DFT results

HSE06 hybrid DFT run on monoclinic manganese(II) arsenate (Mn3(AsO4)2) (P21/c) finished: calculated electronic band gap = 3.1 eV
r2SCAN+U run on monoclinic Sr3CaV4O12 (P2/m) finished: band gap pressure coefficient = -23.9 meV/GPa, calculated volume deformation potential of the band gap a_V = 4.24 eV, slope of ln(magnetic moment) vs. ln(volume) = 0.67, bulk modulus of elasticity = 178 GPa
r2SCAN+U run on monoclinic SrCoNpO5 (C2/c) finished: magnetic moment at the Co site = 2.45 μ_B, magnetic moment at the Np site = 1.06 μ_B
r2SCAN meta-GGA run on tetragonal Nb8In (I4/mmm) finished: electric field gradient V_zz at In = 2.21 ×10²¹ V/m², η_Q(In) = 0.00, magnitude of e²qQ/h at the In site = 41.3 MHz, highest NQR transition frequency for In = 6.88 MHz
r2SCAN meta-GGA run on Pd3GeSe (Pmc21) finished: width of the energy range where the principal components of Re ε differ in sign = 0.00 eV, average interband contribution to Im(ε) in the 800–2500 nm range = 39
r2SCAN meta-GGA run on tetragonal Al2WO6 (P42/mnm) finished: distance to the convex hull = 13 meV atom⁻¹, atomisation energy per atom = 6.43 eV/atom, density = 6.40 g/cm³, spin-orbit-corrected formation energy per atom = -2.847 eV/atom
r2SCAN meta-GGA run on SrPd4As2 (Cmmm) finished: absorption cross section per unit volume of a small sphere in water from 400 to 700 nm = 21 μm²/μm³, absorption cross section per unit volume of a small sphere in water from 700 to 1350 nm = 7.5 μm²/μm³
r2SCAN+rVV10 run on monoclinic Pb3SBr4 (P21/m) finished: average volume of lead atoms by Bader partitioning = 25.9 Å3, average volume of sulfur atoms by Bader partitioning = 27.3 Å3, average volume of bromine atoms by Bader partitioning = 35.9 Å3